Calculated properties

At the HSE06 level, a Sc-for-Hf substitution adjacent to a Ti-for-Hf substitution in baddeleyite-type HfO₂ (charge 0, spin 1/2, about C1 symmetry, nucleus: Ti with 7 O at 1.82 to 2.36 Å, part of the defect, 4.23 Å from the atom with the most spin) (remark: a lower, rearranged state exists) shows a site spin magnetisation (Voronoi-cell integration) of -0.001 electrons and a d-orbital spin population in the atom's PAW sphere of -0.001 electrons.
According to HSE06, a Ge-for-Si substitution adjacent to a Mg-for-Si substitution in β-Si₃N₄ (charge -1, spin 1/2, about Cs symmetry, nucleus: Si with 4 N at 1.65 to 1.77 Å, 3.48 Å from the atom with the most spin, mean of 2 alike) has a site spin magnetisation (Voronoi-cell integration) of 0.000 electrons, a l = 1 component of the spin population in the atom's PAW sphere of -0.001 electrons and a d-orbital spin population in the atom's PAW sphere of 0.001 electrons.
At the r2SCAN on HSE06 geometries level, Al on La's site next to Sr on La's site in hexagonal La2O3 (space group P-3m1) (charge 0, spin 1/2, about C1 symmetry, nucleus: La with 7 O at 2.35 to 2.76 Å, 2.75 Å from the atom with the most spin) (remark: a lower, rearranged state exists) shows a site spin magnetisation (Voronoi-cell integration) of -0.007 electrons.
According to DD-PBE0 on HSE06 geometries, the Mn interstitial in zinc blende Si₀.₅Ge₀.₅ (an ordered alloy, charge 0, spin 3/2, about C3v symmetry, nucleus: Si with 4 Ge at 2.39 to 2.48 Å and 1 Mn at 2.45 Å, 2.45 Å from the atom with the most spin, mean of 3 alike) (remark: the ground state is unsure) has a site spin magnetisation (Voronoi-cell integration) of 0.023 electrons.
At the HSE06 level, N on O's site next to Si on Y's site in cubic Y2O3 (space group Ia-3) (charge -1, spin 1/2, on the Y site with 6 O at a mean 2.28 Å, about C1 symmetry, nucleus: Y with 6 O at 2.22 to 2.78 Å, 3.89 Å from the atom with the most spin) (remark: this charge is never the stable one) shows a site spin magnetisation (Voronoi-cell integration) of 0.217 electrons, an atomic s spin population ρs (PAW sphere) of 0.015 electrons, a l = 1 component of the spin population in the atom's PAW sphere of 0.041 electrons, a d-orbital spin population in the atom's PAW sphere of 0.088 electrons and a f-projected spin magnetization within the atom's PAW sphere of 0.003 electrons.
At the PBEsol on HSE06 geometries level, a Ge-for-Al substitution adjacent to a vacancy on the Al sublattice in wurtzite AlN (space group P6₃mc, no. 186) (charge +1, spin 3/2, about Cs symmetry, nucleus: Al with 4 N at 1.87 to 1.89 Å, 1.88 Å from the atom with the most spin, mean of 2 alike) shows a site spin magnetisation (Voronoi-cell integration) of 0.002 electrons.
At the r2SCAN on HSE06 geometries level, a C-for-O substitution adjacent to a C-for-O substitution in ordered Hf₀.₅Zr₀.₅O₂ (space group Pc, no. 7) (polar orthorhombic phase, Hf and Zr in alternate (001) planes, charge +1, spin 1/2, on the O site with 2 Hf and 2 Zr at a mean 2.19 Å and the O site with 2 Hf and 2 Zr at a mean 2.19 Å, about C1 symmetry, nucleus: Hf with 7 O at 2.05 to 2.26 Å, 4.72 Å from the atom with the most spin) (remark: this charge is never the stable one) shows a site spin magnetisation (Voronoi-cell integration) of 0.004 electrons.
According to DD-PBE0 on HSE06 geometries, a vanadium-for-Hf substitution in zircon-type HfSiO₄ (charge -1, spin 1, about Cs symmetry, nucleus: Si with 4 O at 1.62 to 1.63 Å, 2.85 Å from the atom with the most spin) has a site spin magnetisation (Voronoi-cell integration) of 0.000 electrons.
According to r2SCAN on HSE06 geometries, a Zn-for-Ga substitution adjacent to a vacancy on the As sublattice in cubic GaAs (charge +1, spin 1/2, about Cs symmetry, nucleus: Ga with 3 As at 2.45 to 2.46 Å, with the most spin) (remark: this charge is never the stable one) has a site spin magnetisation (Voronoi-cell integration) of 0.388 electrons.
At the PBEsol on HSE06 geometries level, a substitutional Se atom adjacent to the O interstitial in Si-I (charge +1, spin 1/2, about Cs symmetry, nucleus: Si with 4 Si at 2.35 to 2.37 Å, 5.82 Å from the atom with the most spin, mean of 2 alike) (remark: probably depends on the cell's size) shows a site spin magnetisation (Voronoi-cell integration) of 0.007 electrons.
According to PBEsol on HSE06 geometries, a Cl-for-C substitution adjacent to the N interstitial in 4H-SiC (space group P6₃mc, no. 186) (4H polytype, charge -1, spin 1/2, on the hexagonal site of C, about Cs symmetry, nucleus: Si with 4 C at 1.84 to 1.90 Å and 1 Si at 2.51 Å, 2.51 Å from the atom with the most spin, mean of 2 alike) has a site spin magnetisation (Voronoi-cell integration) of 0.040 electrons.
According to HSE06, a C-for-P substitution adjacent to a vacancy on the P sublattice in zinc blende InP (charge +1, spin 1/2, about Cs symmetry, nucleus: In with 4 P at 2.55 to 2.59 Å, 4.11 Å from the atom with the most spin, mean of 2 alike) (remark: this charge is never the stable one) has a site spin magnetisation (Voronoi-cell integration) of 0.009 electrons, an atomic s spin population ρs (PAW sphere) of 0.002 electrons, a l = 1 component of the spin population in the atom's PAW sphere of 0.005 electrons and a d-orbital spin population in the atom's PAW sphere of 0.002 electrons.
According to HSE06, a substitutional Bi atom adjacent to a substitutional P atom in alpha-Ge (at the measured lattice, charge +1, spin 1/2, about Cs symmetry, nucleus: P with 3 Ge at 2.37 to 2.38 Å and 1 Bi at 2.76 Å, part of the defect and with the most spin) (remark: this charge is never the stable one) has a site spin magnetisation (Voronoi-cell integration) of 0.240 electrons, an atomic s spin population ρs (PAW sphere) of 0.025 electrons, a l = 1 component of the spin population in the atom's PAW sphere of 0.125 electrons and a d-orbital spin population in the atom's PAW sphere of 0.002 electrons.
According to DD-PBE0 on HSE06 geometries, a C-for-Si substitution adjacent to a S-for-O substitution in low quartz (SiO₂) (charge -1, spin 1/2, about C1 symmetry, nucleus: Si with 4 O at 1.61 to 1.63 Å, 2.62 Å from the atom with the most spin) (remark: a lower, rearranged state exists) has a site spin magnetisation (Voronoi-cell integration) of 0.004 electrons.
At the r2SCAN on HSE06 geometries level, a Si-for-Ga substitution adjacent to a Te-for-P substitution in zinc blende GaP (space group F-43m, no. 216) (charge +1, spin 1/2, about C3v symmetry, nucleus: Si with 3 P at 2.24 Å and 1 Te at 2.87 Å, part of the defect and with the most spin) (remark: this charge is never the stable one) shows a site spin magnetisation (Voronoi-cell integration) of 0.409 electrons.
According to r2SCAN on HSE06 geometries, Al on C's site next to Sn on C's site in C (space group Fd-3m) (charge 0, spin 1/2, about Cs symmetry, nucleus: C with 4 C at 1.50 to 1.62 Å and 1 Al at 2.11 Å, 2.98 Å from the atom with the most spin, mean of 2 alike) has a site spin magnetisation (Voronoi-cell integration) of 0.000 electrons.